Ni2Si in Pnma, K on Ni's site, the lowest of the inequivalent sites by r2SCAN meta-GGA → Bader charge of K 0.50 e, magnetic moment of K 0 μB, relaxation volume 18.2 Å³, shortest K-Si distance 2.63 Å, shortest K-Ni distance 2.65 Å
additional potassium atom in the amorphous TaB2 matrix, initial guess: largest voids, structure relaxed, mean across sites by r2SCAN meta-GGA (remark: a learned potential made the glass) → Bader charge of K (at rest) 0.51 e, Bader volume of K (at rest) 12.2 Å³, magnetic moment of K (at rest) 0 μB, distance from K to its nearest atom (at rest) 2.44 Å